{"compound": "tetragonal CsK₂AsO₄", "space_group": "I4̄2m", "system": "(100) surface, film 12.7 angstroms in thickness", "method": "HSE03", "E_vac − E_VBM [eV]": 5.93}
{"compound": "MgInBr3", "space_group": "Pnma", "system": "(010) surface, 3.9 Å film", "method": "AM05", "E_vac − E_VBM [eV]": 6.01}
{"compound": "orthorhombic calcium metaplumbate", "system": "(001) surface, film 8.5 angstroms in thickness", "method": "r2SCAN+rVV10", "E_vac − E_VBM [eV]": 6.31}
{"compound": "monoclinic ordered W₀.₂Mo₀.₈Se₂", "space_group": "Cm", "system": "two-dimensional crystal, 2-layer", "method": "HSE06+D3(BJ)", "remark": "doubtful", "E_vac − E_VBM [eV]": 5.52}
{"compound": "monoclinic In₃GaSe₃S", "space_group": "Pm", "system": "two-dimensional crystal, 1-layer slab", "method": "r2SCAN+D4", "remark": "doubtful", "E_vac − E_VBM [eV]": 6.13}
{"compound": "Mg3WO6", "space_group": "P21/c", "system": "(001) surface, 11.3 Å film", "method": "HSE06", "E_vac − E_VBM [eV]": 6.81}
{"compound": "tetragonal gadolinium oxychloride (GdOCl)", "space_group": "P4/nmm", "system": "(100) surface, film 7.8 angstroms in thickness", "method": "PBEsol", "E_vac − E_VBM [eV]": 5.88}
{"compound": "MgSnO3", "space_group": "R3c", "system": "(11-20) surface, 10.5 Å film", "method": "HSE06", "E_vac − E_VBM [eV]": 7.83}
{"compound": "AgCd2AlSe4", "space_group": "I-42m", "system": "(100) surface, 9.0 Å film", "method": "LDA", "E_vac − E_VBM [eV]": 5.82}
{"compound": "Rb2Na3Br5", "space_group": "C2/m", "system": "(010) surface, 8.9 Å film", "method": "BEEF-vdW", "E_vac − E_VBM [eV]": 5.81}
{"compound": "monoclinic Ca₂LaTaO₆ (calcium lanthanum tantalum oxide)", "space_group": "C2/m", "system": "(010) surface, film 5.9 angstroms in thickness", "method": "HSE06", "E_vac − E_VBM [eV]": 5.96}
{"compound": "orthorhombic ordered Hg₀.₅Zn₀.₅S", "space_group": "Pmc2₁", "system": "(010) surface, film 13.8 angstroms in thickness", "method": "HSE06", "E_vac − E_VBM [eV]": 6.29}
{"compound": "rhombohedral indium monoselenide", "system": "two-dimensional crystal, 1-layer slab", "method": "r2SCAN+D3(BJ)", "E_vac − E_VBM [eV]": 6.24}
{"compound": "orthorhombic SnTeS₄", "space_group": "Pmn2₁", "system": "two-dimensional crystal, 3-layer", "method": "LDA", "E_vac − E_VBM [eV]": 5.93}
{"compound": "Li₂PdI₆ (lithium palladium iodide)", "system": "K at the Li position in a sheet, sublattice concentration 1/8", "method": "r2SCAN", "E_vac − E_VBM [eV]": 6.49}
{"compound": "tetragonal NdSF", "space_group": "P4/nmm", "system": "(001) surface, film 6.8 angstroms in thickness", "method": "r2SCAN", "E_vac − E_VBM [eV]": 6.68}
{"compound": "hexagonal titanium monoselenide (TiSe)", "space_group": "P6̄m2", "system": "(112̄0) surface, film 6.7 angstroms in thickness", "method": "r2SCAN+SOC", "E_vac − E_VBM [eV]": 3.89}
{"compound": "AgCuAl2Te4", "space_group": "I-42m", "system": "(100) surface, 6.1 Å film", "method": "PBEsol", "E_vac − E_VBM [eV]": 5.07}
{"compound": "orthorhombic CuAsSe", "space_group": "Pnma", "system": "(100) surface, film 5.8 angstroms in thickness", "method": "HSE06", "E_vac − E_VBM [eV]": 4.86}
{"compound": "orthorhombic RbTlAu₂I₄ (rubidium thallium gold iodide)", "space_group": "I222", "system": "(001) surface, film 13.0 angstroms in thickness", "method": "HISS+SOC", "remark": "doubtful: the result may owe much to the strain of another method's geometry", "E_vac − E_VBM [eV]": 6.68}
{"compound": "tetragonal CdZn₄SSe₄", "space_group": "I4̄m2", "system": "(100) surface, film 8.0 angstroms in thickness", "method": "PBEsol", "E_vac − E_VBM [eV]": 5.61}
{"compound": "orthorhombic Rb₂KOCl", "space_group": "Cmcm", "system": "(110) surface, film 11.8 angstroms in thickness", "method": "r2SCAN", "E_vac − E_VBM [eV]": 1.95}
{"compound": "monoclinic Zn₆S₅Te", "space_group": "C2", "system": "(100) surface, film 5.8 angstroms in thickness", "method": "vdW-DF3-opt2", "E_vac − E_VBM [eV]": 5.77}
{"compound": "CdHg2Te3", "space_group": "Cc", "system": "(010) surface, 20.7 Å film", "method": "HSE06", "E_vac − E_VBM [eV]": 5.33}